DFT results

Within r²SCAN, Ru-99 Moessbauer spectrometry of tetragonal YRuIr₂B [P4/mmm, No. 123] is found to have a Ru Mössbauer shift δ (w.r.t. Ru metal) of -0.43 mm/s, a quadrupolar coupling constant at the Ru nucleus of -0.29 mm/s, an EFG V_zz (Ru) of -3.71 ×10²¹ V/m² and an asymmetry parameter of the electric field gradient at Ru of 0.00.

Within r2SCAN+rVV10, triclinic C₂₈H₁₂F₄I₂N₂ [P1̄, No. 2] is found to have an avg. Bader vol. (C) of 10.4 Å³, an avg. Bader vol. (H) of 6.4 Å³, an avg. Bader vol. (N) of 15.4 Å³, an avg. Bader vol. (I) of 42.9 Å³ and an avg. Bader vol. (F) of 16.2 Å³.

K2CuAuBr6 [I4/mmm] was studied in r2SCAN+rVV10, where its n(Br 4p) per atom summed over filled states equals 5.5 and its band center ε_4p − E_VBM of occupied Br states equals -2.60 eV.

Within r2SCAN+rVV10, rhombohedral NaCeTeS [R3m, No. 160] is found to have a nearest-neighbour Ce–S distance of 2.88 Å, a nearest-neighbour Na–S distance of 3.06 Å and a nearest-neighbour Na–Te distance of 3.15 Å.

Within r2SCAN+rVV10, γ-MgAgSb is found to have a n(Ag 4d) per atom summed over filled states of 9.8, a silver 4d band centre (filled states only, Fermi level at zero) of -6.09 eV, a n(Sb 5s) per atom summed over filled states of 1.8, an antimony 5s band centre (filled states only, Fermi level at zero) of -9.97 eV, a n(Sb 5p) per atom summed over filled states of 4.4 and an antimony 5p band centre (filled states only, Fermi level at zero) of -3.32 eV.

tetragonal CaMnMo₂O₈ [I4̄m2, No. 119] was studied in r2SCAN+U shifted to the HSE06 gap, where its refractive index extrapolated to infinite wavelength equals 2.00, its optical permittivity ε_opt equals 4.00, its real refractive index (589 nm) equals 2.05, its optical birefringence (λ → ∞) equals 0.088, its birefringence value (Δn) at λ = 589 nm equals 0.095 and its Abbe's number equals 29.

Within r²SCAN, orthorhombic Ba₂SrGe₆ [Immm, No. 71] is found to have a T_lum (film thickness 10 nm) of 35 %, a width of the hyperbolic region of 0.83 eV and an absorptive part ε_2 of the interband dielectric function averaged from 800 to 2500 nm of 4.0.

Within r²SCAN, monoclinic CaAu₃Sb [P2₁/c, No. 14] is found to have a Fermi-level DOS including spin-orbit effects of 0.34 per eV per atom.

Within r²SCAN, orthorhombic Y₆MgAg₅ [Immm, No. 71] is found to have a density of states at the Fermi level of 0.61 per eV per atom.

orthorhombic CaLa₃Zn₃ [Cmmm, No. 65] was studied in r²SCAN, where its n(La 5d) per atom summed over filled states equals 2.8, its lanthanum 5d band centre (filled states only, Fermi level at zero) equals -1.38 eV, its n(La 4f) per atom summed over filled states equals 0.1, its lanthanum 4f band centre (filled states only, Fermi level at zero) equals -0.86 eV, its n(Zn 3d) per atom summed over filled states equals 9.9 and its zinc 3d band centre (filled states only, Fermi level at zero) equals -7.18 eV.

Within r²SCAN, monoclinic Cs₂Be₂O₃ [P2₁/c, No. 14] is found to have a hole mass along the a-axis of 3.0 m₀.

Within r²SCAN, tetragonal Ni₅ZnSe [P4/mmm, No. 123] is found to have a heat of formation of -0.11 eV atom⁻¹.